Calculated properties

tetragonal TiPdNi₂Ge₂ in P4mm, Zn replacing Ge (next to 4 Ni, 4 Pd and 1 Ti), 1 out of 8 by HSE06 (remark: doubtful: it includes the strain energy of another functional's geometry) => substitution energy E_sub 0.69 eV
monoclinic Ge₃S₂Se in P2₁/m, Te replacing S (site 2 of 2), 1 out of 8 by r2SCAN+rVV10 => substitution energy E_sub 0.82 eV
rocksalt TiC, Cr replacing Ti, 1 out of 16 by PET-OMat-S (machine-learned potential) => substitution energy E_sub 2.04 eV
tetragonal CaSnS₂ in P4/nmm, Ge replacing Sn, 1 out of 8 by r²SCAN => substitution energy E_sub 0.63 eV
Ca3Mg4Ge4 in C2/m, Sb substituting for Ge (6-fold site), 1 in 12 by SevenNet-l3i5 (machine-learned potential) => substitution energy E_sub -0.18 eV
SC16 GaAs in Pa3̄, W replacing Ga, 1 out of 16 by SevenNet-0 (machine-learned potential) => substitution energy E_sub 1.92 eV
orthorhombic CsB₂TaO₆ in Pmn2₁, Hf replacing Ta, 1 out of 4 by r2SCAN+D3(BJ) (remark: doubtful: it includes the strain energy of another functional's geometry) => substitution energy E_sub 1.14 eV
ZnN6 in P1, P substituting for N (site 5 of 8), 1 in 24 by GGA-PBEsol (remark: doubtful: the cell isn't fully relaxed) => substitution energy E_sub 0.80 eV
YRu4P12 in Im-3, Sb substituting for P, 1 in 24 by HSE06 (remark: doubtful: it includes the strain energy of another functional's geometry) => substitution energy E_sub 1.30 eV
Ca2Zn4Ga3Si in P-4m2, Ag substituting for Zn (site 3 of 3), 1 in 12 by r2SCAN+SOC (remark: doubtful: it includes the strain energy of another functional's geometry) => substitution energy E_sub 0.26 eV
trigonal Nb₃WSi₂C₆ in P3m1, Ta replacing Nb (site 1 of 3), 1 out of 9 by r²SCAN => substitution energy E_sub -0.20 eV
ε-InSe in P-6m2, B substituting for Se (site 2 of 2), 1 in 16 by r2SCAN+rVV10 => substitution energy E_sub 4.79 eV
trigonal TaSi₂ in P3₂12, Li replacing Ta, 1 out of 9 by MACE-MPA-0 (machine-learned potential) => substitution energy E_sub 2.33 eV
β-Y₂Si₂O₇, Sc replacing Y, 1 out of 6 by r²SCAN => substitution energy E_sub 0.38 eV
PbGaBO4 in Pnma, Si substituting for Ga, 1 in 4 by HSE06 (remark: doubtful: it includes the strain energy of another functional's geometry) => substitution energy E_sub -0.45 eV
Hf2Zr2S7Te in Pm, Se substituting for S (site 3 of 7), 1 in 14 by r²SCAN (remark: doubtful: it includes the strain energy of another functional's geometry) => substitution energy E_sub 0.40 eV
monoclinic InGa₂Sb₃ in C2, Hg replacing In, 1 out of 6 by PET-OMat-S (machine-learned potential) (remark: doubtful) => substitution energy E_sub 0.27 eV
cubic Y₂IrRh in Fm3̄m, Ni replacing Ir, 1 out of 8 by HSE06 => substitution energy E_sub 1.21 eV
tetragonal Hf₂PdGe₂ in P4/mbm, As replacing Ge, 1 out of 12 by WC (remark: doubtful: it includes the strain energy of another functional's geometry) => substitution energy E_sub 0.13 eV
tetragonal Ta₅W₃ in P4/mmm, Sc replacing Ta (site 3 of 3), 1 out of 20 by r2SCAN+SOC => substitution energy E_sub 1.28 eV
monoclinic La₂MoO₆ in P2₁/c, Nb replacing Mo, 1 out of 4 by HSE06 => substitution energy E_sub -0.30 eV
monoclinic Pb₃CdSnTe₅ in Cm, In replacing Pb (site 2 of 3), 1 out of 9 by GGA-PBEsol => substitution energy E_sub 0.32 eV
Ti2AlC MAX phase in P63/mmc, N substituting for C, 1 in 8 by MS0 (remark: doubtful: it includes the strain energy of another functional's geometry) => substitution energy E_sub -2.07 eV
triclinic In₆AlPSb₆ in P1, Pb replacing In (site 3 of 3), 1 out of 12 by r²SCAN (remark: doubtful) => substitution energy E_sub 1.08 eV
L12 NbRu3 in Pm-3m, Pb substituting for Nb, 1 in 8 by r2SCAN+rVV10 (remark: doubtful) => substitution energy E_sub 2.92 eV
ZrTa3Nb4 in P4/mmm, Hf substituting for Zr, 1 in 4 by r2SCAN+SOC (remark: doubtful: it includes the strain energy of another functional's geometry) => substitution energy E_sub -0.09 eV
Y2C3N6 in C2/m, Ge substituting for C (site 1 of 2), 1 in 9 by SCAN+rVV10 (remark: doubtful: it includes the strain energy of another functional's geometry) => substitution energy E_sub 3.08 eV
triclinic PdSi₃P₂ in P1, Ge replacing Si (site 6 of 6), 1 out of 18 by r²SCAN => substitution energy E_sub 0.35 eV
tetragonal CaRh₂GaSi in I4mm, Zn replacing Si, 1 out of 5 by BLYP (remark: doubtful: it includes the strain energy of another functional's geometry) => substitution energy E_sub 1.05 eV
Nb5Ru6Pt in C2/m, Ta substituting for Nb (site 3 of 3), 1 in 10 by r²SCAN => substitution energy E_sub -0.33 eV
trigonal Ba₆PtSb₂ in P31m, In replacing Sb, 1 out of 6 by GGA-PBEsol => substitution energy E_sub 1.62 eV
Ti2Ru in P4/mmm, Au substituting for Ru, 1 in 8 by OFR2 (remark: doubtful: it includes the strain energy of another functional's geometry) => substitution energy E_sub 1.13 eV